We ran r²SCAN+U on RhCoNiO4 (#91) and found that its electrons per atom (filled shells, O 2p) is 5.0 and its band centre from the Fermi level (filled shells, O 2p) is -4.19 eV.

We ran r²SCAN+rVV10 on Ba5As2O2 (#46) and found that its bulk modulus is 43 GPa.

We ran r²SCAN on NiPu (#63) and found that its states at the Fermi level is 1.56 per eV per atom.

When V2CuAgO6 (#15) is calculated with r²SCAN shifted to the HSE06 gap, the theoretical onset above band gap is 0.04 eV, the onset of direct absorption at 10 per μm is 2.22 eV, the direct absorption at 589 nm is 2.9 per μm and the efficiency of an ideal solar cell 0.5 μm thick by direct absorption is 21.4 %.

We ran r²SCAN+U on K2Np3O14Te2 (#2) and found that its sizes of spin moments (with spin-orbit coupling, Np) is 0.75 μB and its net spin moment (with spin-orbit coupling) is 0.91 μB per formula unit.

When NbSnYb2O6 (#12) is calculated with r²SCAN, the states at the Fermi level is 1.06 per eV per atom.

When ReK3O5 (#152) is calculated with r²SCAN, the energy above hull is 0.0 meV/atom, the cohesive energy is 4.69 eV/atom, the density is 4.10 g/cm³ and the formation energy with spin-orbit coupling is -1.982 eV/atom.

When AlY3O6 (#36) is calculated with r²SCAN, the bulk modulus is 152 GPa.

We ran r²SCAN+SOC on C8H8Cl2N4Pd (#2) and found that its r2SCAN gap with the coupling is 2.38 eV.

When Zn14AgHf (#38) is calculated with r²SCAN, the plasma frequency is 4.82 eV, the rms Fermi velocity is 7.59 ×10⁵ m/s, the resistivity times mean free path is 17.7 ×10⁻¹⁶ Ω m², the lowest plasma frequency is 4.44 eV, the highest plasma frequency is 5.23 eV and the resistivity times mean free path along best axis is 16.5 ×10⁻¹⁶ Ω m².

When AlZnIr2Fe2Hf2 (#115) is calculated with r²SCAN, the plasma frequency is 3.36 eV, the rms Fermi velocity is 5.34 ×10⁵ m/s, the resistivity times mean free path is 24.8 ×10⁻¹⁶ Ω m², the lowest plasma frequency is 0.98 eV, the highest plasma frequency is 4.06 eV and the resistivity times mean free path along best axis is 17.5 ×10⁻¹⁶ Ω m².

When Cu4TiSc (#123) is calculated with r²SCAN, the states at the Fermi level per eV per atom of its element (Sc 3d) is 0.29, the states at the Fermi level per eV per atom of its element (Ti 3d) is 0.62 and the states at the Fermi level per eV per atom of its element (Cu 3d) is 0.036.

When PdIrYCa (#216) is calculated with r²SCAN, the interband ε2 (0.5 eV) is 143, the interband ε2 (0.75 eV) is 67, the interband ε2 (1 eV) is 43, the interband ε2 (1.25 eV) is 36, the interband ε2 (1.5 eV) is 30 and the interband ε2 (2 eV) is 14.

When Co7Cr (#187) is calculated with r²SCAN, the absorption of a small sphere in water (400 to 700 nm) is 8.9 μm²/μm³ and the absorption of a small sphere in water (700 to 1350 nm) is 2.8 μm²/μm³.

When C12H10Cl2Cu2N2 (#14) is calculated with r²SCAN+rVV10, the mean Bader charge (N) is -1.31 e, the mean Bader charge (H) is 0.08 e, the mean Bader charge (Cu) is 0.66 e, the mean Bader charge (C) is 0.16 e and the mean Bader charge (Cl) is -0.67 e.

We ran r²SCAN on Ga2Pt2Pd3 (#12) and found that its resistivity times mean free path along worst axis is 12.8 ×10⁻¹⁶ Ω m².

When Ni9Zr2Sc (#166) is calculated with r²SCAN, the electrons per atom (filled shells, Sc 3d) is 1.8, the band centre from the Fermi level (filled shells, Sc 3d) is -2.31 eV, the electrons per atom (filled shells, Zr 4d) is 3.2, the band centre from the Fermi level (filled shells, Zr 4d) is -2.79 eV, the electrons per atom (filled shells, Ni 3d) is 8.8 and the band centre from the Fermi level (filled shells, Ni 3d) is -2.09 eV.

When SrPd3In2 (P63/mmc) is calculated with r²SCAN, the interband ε2 (3 eV) is 6.7 and the interband ε2 (5 eV) is 4.0.

We ran r²SCAN+U on Na2FeU2(C2O4)6·4H2O (#2) and found that its field gradient Vzz (Na) is 1.05 ×10²¹ V/m², its field gradient's asymmetry (Na) is 0.68, its quadrupole coupling size (Na) is 2.65 MHz, its highest NQR line (Na) is 1.42 MHz, its field gradient Vzz (Fe) is 20.7 ×10²¹ V/m² and its field gradient's asymmetry (Fe) is 0.08.

We ran r²SCAN+rVV10 shifted to the HSE06 gap on C14H30N2O14 (#2) and found that its refractive index at 589 nm (nearly perpendicular to the ab plane) is 1.56, its refractive index at 589 nm (at 5° from a) is 1.59 and its refractive index at 589 nm (at 3° from b) is 1.61.

We ran r²SCAN on Rh3Sr2Ge5 (#72) and found that its volume is 18.9 Å³ per atom.

We ran r²SCAN+U on KCe2NbO6 (C2/m) and found that its quadrupole coupling size (Nb) is 67.7 MHz and its highest NQR line (Nb) is 11.3 MHz.

We ran r²SCAN on AuBiO2 (#194) and found that its theoretical band gap is 0.71 eV.

We ran r²SCAN on GaZn5Ti6 (#65) and found that its density is 6.20 g/cm³.